{"formula": "TiOsP", "sg": "P-62m, No. 189", "case": "r2SCAN-relaxed structure", "xc": "r2SCAN + Boltzmann transport with a constant mean free path", "remark": "this method missed its lab check; so anisotropic that a polycrystal's value can lie far from the mean", "apparent carrier density from the size of the mean Hall coefficient at 295 K [×10²² cm⁻³]": 1.62, "Hall mobility at 295 K per nm of mean free path [cm²/(V s)]": 2.53}